Formula, Symmetry, Case, Theory, Remark, Result, experiment
Ba3Mn2O8, R-3m, -, r2SCAN+U, -, maximum local moment m_max 1.53 μB; magnetization 0.00 T; energy of the lowest non-ferromagnetic order relative to the ferromagnetic state -2 meV per magnetic atom, -
NiPdSi2, P2_1/m, -, GGA-PBEsol, -, electron-phonon resistivity at 300 K 14.7 uOhm cm, -
Cd3ZnS4, P-43m, -, HSE06 hybrid DFT, -, "phonon thermal conductivity along a at room temperature from the BTE with HSE06 force constants 13.22 W m⁻¹ K⁻¹; lattice contribution to the thermal conductivity along b at room temperature (Boltzmann transport, HSE06 hybrid functional) 13.22 W m⁻¹ K⁻¹; HSE06 lattice thermal conductivity κ_lat in the c direction at room temperature from the phonon Boltzmann equation 13.22 W m⁻¹ K⁻¹; phonon mean-free-path at a normalised accumulated thermal conductivity of 0.5 at room temperature (Peierls–Boltzmann equation, HSE06) 192.7 nm; isotropic average of κl at room temperature in the absence of isotopic disorder (HSE06 Boltzmann transport calculation) 13.89 W m⁻¹ K⁻¹; fraction of the scattering of heat-carrying phonons arising from four-phonon (4ph) processes in an HSE06 Boltzmann transport calculation at room temperature 24.0 %", -
V4GaGeC2, P-6m2, -, r2SCAN meta-GGA, -, volume per atom 11.8 Å³/atom, -
perovskite CaSnO3, -, (101)-oriented surface, r2SCAN meta-GGA, -, surface formation energy 1.44 J/m2, -
ilmenite CdSnO3, -, -, HSE06 hybrid DFT, -, "phonon thermal conductivity along a at room temperature from the BTE with HSE06 force constants 8.33 W m⁻¹ K⁻¹; lattice contribution to the thermal conductivity along b at room temperature (Boltzmann transport, HSE06 hybrid functional) 8.33 W m⁻¹ K⁻¹; HSE06 lattice thermal conductivity κ_lat in the c direction at room temperature from the phonon Boltzmann equation 5.75 W m⁻¹ K⁻¹; phonon mean-free-path at a normalised accumulated thermal conductivity of 0.5 at room temperature (Peierls–Boltzmann equation, HSE06) 58.8 nm; isotropic average of κl at room temperature in the absence of isotopic disorder (HSE06 Boltzmann transport calculation) 7.57 W m⁻¹ K⁻¹; fraction of the scattering of heat-carrying phonons arising from four-phonon (4ph) processes in an HSE06 Boltzmann transport calculation at room temperature 9.2 %", -
Zr6ON2, P-31m, (11-22)-oriented surface, r2SCAN meta-GGA, -, surface formation energy 1.90 J/m2, -
Hf2Al3, Fdd2, -, "the Boltzmann equation for a metal (r2SCAN, scaled by Ziman's formula, with PBEsol's spin-orbit correction)", -, "electrical resistivity due to phonon scattering at 77 K in the Ziman approximation, using r2SCAN with any correction for spin-orbit interaction 5.18 uOhm cm", -
Sc4TiN5, I4/mmm, -, isotropic Eliashberg theory in r2SCAN, -, "superconducting critical temperature Tc (isotropic Migdal–Eliashberg, r2SCAN, with any spin–orbit coupling correction) 0.6 K", -
Gd4Te7, P2, -, HSE06 hybrid DFT, -, calculated lowest direct bandgap 0.72 eV; calculated Eg^SOC 0.25 eV, -
Fe4Pd5, I4/mmm, (211)-oriented surface, r2SCAN meta-GGA, -, surface formation energy 1.82 J/m2, -
PtSe, P4_2/mmc, -, Boltzmann equation in r2SCAN, -, "ratio of coherence conductivity κc to total lattice thermal conductivity κL at room temperature (BTE with the r2SCAN functional) 0.20 %; anisotropy factor κ_lat(max)/κ_lat(min) at room temperature from the BTE with the r2SCAN meta-GGA 1.15; smallest principal value of the lattice thermal conductivity tensor at room temperature from the Boltzmann transport equation with r²SCAN 34.49 W m⁻¹ K⁻¹; average phonon linewidth-to-frequency ratio at room temperature from the Boltzmann transport equation with r2SCAN 0.34 %; κl,avg at room temperature (r²SCAN) 37.9 W m⁻¹ K⁻¹", -
MnNi6As, Fm-3m, -, r2SCAN meta-GGA, -, volume per atom 11.2 Å³/atom, -
Sr3Ga4O9, P-1, -, r2SCAN0, without LO-TO splitting, top zone-centre optical mode 790 cm⁻¹, -
Zn2GeSe4, I-42m, -, HSE06 hybrid DFT, -, calculated lowest direct bandgap 2.53 eV; calculated Eg^SOC 2.40 eV, -
fersmite (CaNb2O6), -, -, Boltzmann equation in the hybrid HSE06, -, "ratio of coherences' conductivity κC to total lattice thermal conductivity at room temperature (Boltzmann equation, HSE06) 15.29 %; κL,max/κL,min at room temperature (HSE06, BTE) 1.95; LTC in the most thermally resistive direction at room temperature from the phonon Boltzmann equation at the HSE06 level 2.86 W m⁻¹ K⁻¹; HSE06 mean relative line width of the phonon modes at room temperature from the Peierls-Boltzmann equation 2.13 %; mean phonon thermal conductivity at room temperature from Boltzmann transport with the HSE06 hybrid functional 3.79 W m⁻¹ K⁻¹; HSE06 mean lattice thermal conductivity κ_lat at room temperature including boundary scattering in 20 nm grains 2.2 W m⁻¹ K⁻¹", -
SrZnCl4, I4_1/a, -, r2SCAN meta-GGA, -, D_calc 3.21 g/cm³; ΔE vs. competing phases -6 meV/atom; cohesive energy of the solid 3.51 eV per atom, -
BaGa2SiSe6, P1, -, "strained cells' levels (r2SCAN, without spin-orbit coupling)", -, electron DP constant 2.1 eV, -
Hf4TiN4, I4/m, -, r2SCAN meta-GGA, -, "rms Fermi velocity 3.93 10⁵ m/s; plasma frequency along the a axis 3.97 eV; ωp,b 3.97 eV; unscreened plasma frequency along c 2.80 eV", -
TaWB2, Amm2, -, r2SCAN meta-GGA, -, transport spin polarization (negative if minority spins dominate) 0.00 %; minimum plasma frequency over all directions 5.58 eV; largest principal value of the plasma frequency tensor 6.85 eV; ρλ product 9.3 10⁻¹⁶ Ω m²; resistivity–mean free path product along the most favorable axis 8.2 10⁻¹⁶ Ω m²; ρλ along the worst axis 12.3 10⁻¹⁶ Ω m², -
rock salt MgSe, Fm-3m, -, G0W0 with spin-orbit coupling, -, calculated E_gap 3.42 eV, "MgSe (zincblende, F-43m): band gap 4.0 eV"
eta-Hf3N2, R-3m, -, r2SCAN meta-GGA, -, unscreened plasma frequency ωp from the r²SCAN functional 3.61 eV; ρ(300 K) for 8 nm × 8 nm wire from r2SCAN 36.8 uOhm cm; ρph(77 K) from Ziman's formula with r2SCAN 3.67 uOhm cm; Drude relaxation time at room temperature (r2SCAN) 13.0 fs; r2SCAN phonon-limited TCR at room temperature 0.409 % per K; ratio of the largest to the smallest principal resistivity 1.82, -
chalcopyrite ZnGeP2, I-42d, -, r2SCAN meta-GGA, -, "phonon thermal conductivity κph in the direction where it is highest, from the Boltzmann equation with r2SCAN at room temperature 41.68 W m⁻¹ K⁻¹", -
Gd2Ti2O7 pyrochlore, -, (331)-oriented surface, r2SCAN meta-GGA, -, surface formation energy 1.17 J/m2, -